According to ωB97M-V//ωB97X-D3(BJ), gaseous YH(OiPr)2 (name: hydridodiisopropoxoyttrium) has a H 1s share of the orbital emptied by vertical ionization of 65 %, a O 2p share of the orbital emptied by vertical ionization of 13 %, a Y 5s share of the orbital emptied by vertical ionization of 10 %, a Y 4d share of the orbital emptied by vertical ionization of 5 %, a share of the orbital emptied by vertical ionization that lies outside the free atoms' occupied shells of 4 % and a root-mean-square radius of the orbital emptied by vertical ionization of 1.8 Å.